First-principles data

| Formula | Symmetry | System | Method | Remark | Result |
|---|---|---|---|---|---|
| tetragonal yttrium disilicide | - | substitutional Sb impurity at the Si site, 1/36 substitution | HISS | - | density of states within about 0.4 eV of the Fermi level 0.307 states/eV per atom |
| Ir4Ni | I4/m | - | PET-OMat-S (machine-learned potential) | without LO-TO splitting | highest zone-center phonon 200 cm⁻¹ |
| WV2O6 | P42/mnm | Ta substituting for V, 1 in 8 | r2SCAN-L | - | density of states within about 0.4 eV of the Fermi level 0.367 states/eV per atom; spin polarisation near the Fermi level 90.56 %; net spin moment of the cell 16 μB; largest spin moment on one atom 1.919 μB |
| CdMgZnO₃ | Cmc2₁ | - | MACE-MPA-0 (machine-learned potential) | - | bulk modulus 103 GPa |
| TiTaRu6 | P4/mmm | - | r²SCAN | - | lattice constant a 3.836 Å; lattice constant c 7.773 Å |
| IrCo3Ag3Cu | P-4m2 | Zn substituting for Ir, 1 in 4 | PBEsol | - | lattice constant a 3.830 Å; lattice constant c 7.289 Å; mean distance from the doped site to its 12 nearest neighbours 2.729 Å; change in volume per atom -0.226 % |
| BaSrLaTaO₆ | Cm | - | PBEsol | - | highest zone-centre vibration of the computed cell 768.8 cm⁻¹ |
| La₂PTe (112̄0) surface | R3m | 17.0-Å-thick slab | HSE06 | - | work function 2.78 eV |
| ZnWN2 | P63mc | - | PBEsol | - | formation energy -0.47 eV per atom |
| InB₃P₂As₂ | Amm2 | neutral As-site vacancy, 72-atom host supercell | r2SCAN+D3(BJ)-ATM+SOC | - | density of states within about 0.4 eV of the Fermi level 0.121 states/eV per atom |
| WZnAl₂ | I4̄m2 | - | r²SCAN | - | lattice constant a 3.703 Å; lattice constant c 8.456 Å |
| Hf3PdNi2Al3 | P-62m | - | PBEsol | - | formation energy -0.67 eV per atom |